DFT results

- Rb2LiTaSe4 (space group Fddd): r2SCAN+rVV10 absolute value of eQV_zz/h at the lithium nucleus 0.044 MHz, highest-frequency Li NQR line 0.023 MHz, Vzz(Ta) 4.37 ×10²¹ V/m², quadrupole asymmetry parameter for tantalum 0.42, absolute value of eQV_zz/h at the tantalum nucleus 335 MHz, highest-frequency Ta NQR line 70.4 MHz
- SrNi₄Sn₂ (space group I4/mcm): r2SCAN absolute value of eQV_zz/h at the nickel nucleus 6.93 MHz, highest-frequency Ni NQR line 3.63 MHz, Vzz(Sn) 9.99 ×10²¹ V/m², quadrupole asymmetry parameter for tin 0.63
- VMo₂Al (space group P4₂/mmc): r2SCAN absolute value of eQV_zz/h at the molybdenum nucleus 6.49 MHz, highest-frequency Mo NQR line 1.93 MHz, Vzz(Al) 0.45 ×10²¹ V/m², quadrupole asymmetry parameter for aluminum 0.60, absolute value of eQV_zz/h at the aluminum nucleus 1.59 MHz, highest-frequency Al NQR line 0.448 MHz
- Mg₃Co₄Si₄ (space group I-43m): r2SCAN absolute value of eQV_zz/h at the cobalt nucleus 41.0 MHz, highest-frequency Co NQR line 8.79 MHz, Vzz(Si) -7.00 ×10²¹ V/m², quadrupole asymmetry parameter for silicon 0.00